Simulation summary

| crystal | system | method | remark | log10(kf/s⁻¹) at 200 °C | log10(kf/s⁻¹) at 300 °C | log10(kf/s⁻¹) at 400 °C | log10(k_rev/s⁻¹) at 300 °C, per site at unit coverages | log10 of the reaction probability per gas-surface collision at 300 °C |
|---|---|---|---|---|---|---|---|---|
| reaction Ti(N(CH3)2)4* → Ti(CH3NCH2)(N(CH3)2)3* + H* on Si-terminated C54-TiSi2(111) | - | harmonic transition-state theory on r²SCAN+rVV10//rev-vdW-DF2 | the same calculation in rev-vdW-DF2 missed its lab check on barriers; the barrier may be too low, as DFT didn't follow the whole path | -0.4 | 1.8 | 3.3 | 4.0 | -4.0 |
| reaction HiPr-amd* → iPr-amd* + H* on Si-terminated NiSi2(111) | HiPr-amd: N,N'-diisopropylacetamidine, iPr-amd: N,N'-diisopropylacetamidinate | harmonic transition-state theory on rev-vdW-DF2 | this method missed its lab check on barriers | 6.6 | 7.7 | 8.5 | 5.6 | -0.2 |